Computed values

HISS predicts that trigonal AgNi4Ir [P3m1] has a computed energy gap of 0.00 eV.
GGA-PBEsol gives tetragonal Zn3FeY4 [P4/mmm] a bulk modulus B of 66 GPa.
PET-OMat-S (machine-learned potential) gives NiSeTe [P213] a longitudinal sound speed in the polycrystalline material of 4.073 km/s, a polycrystalline shear wave velocity of 2.143 km/s and a Debye temperature from elastic constants of 264.6 K.
MS1 gives monoclinic CrAgBaTe3 [P2_1/m] (FM spin arrangement) (remark: doubtful: it includes the strain energy of another functional's geometry) a formation energy of -0.81 eV atom⁻¹.
r²SCAN gives cubic Zn12Cr [Im-3] (remark: not the ground state) a unit-cell edge length a of 7.302 Å, a crystallographic density Dx of 7.137 g/cm^3 and a mean nearest-neighbour distance of 2.650 Å.
EAM (force field) predicts that tetragonal NiPt2CoFe2 [P4mm] has a bulk modulus B of 187 GPa.
GGA-PBEsol gives triclinic Pt2La3CaSi2 [P1] an electronic density of states near the Fermi level (within about 0.4 eV) of 0.774 states/eV per atom.
LDA predicts that hexagonal WSiC2 [P6_3mc] (in the TiSiC2 lattice) has an electronic density of states near the Fermi level (within about 0.2 eV) of 0.564 states/eV per atom.
DD-PBE0 predicts that tetragonal SnBa3S4 [P4/mmm] has a computed energy gap of 1.52 eV.
r²SCAN predicts that CdGaBiTe [R3m] has an atomic volume of 33.6 A^3/atom.
GGA-PBEsol predicts that Hf9Ni11 [I4/m] has a formation energy of -0.44 eV atom⁻¹.
HSE06 gives monoclinic Nb2Mg2O7 [C2/m] an electron effective mass m* of 1.86 mₑ.
HSE06 gives cubic PtHfSr2O6 [Fm-3m] (external pressure of 10 GPa) a computed energy gap of 3.91 eV.
BEEF-vdW gives tetragonal NiMnP [P4/nmm] (remark: doubtful: it includes the strain energy of another functional's geometry) a formation energy of -0.50 eV atom⁻¹.
MVS gives cubic V4N [Pm-3m] (under biaxial strain of +1% in the (110) plane, other dimensions fixed) an electronic density of states near the Fermi level (within about 0.2 eV) of 1.198 states/eV per atom.
LDA predicts that monoclinic ZrSnSSe3 [P2_1/m] (remark: doubtful: it includes the strain energy of another functional's geometry) has a formation energy of -0.86 eV atom⁻¹.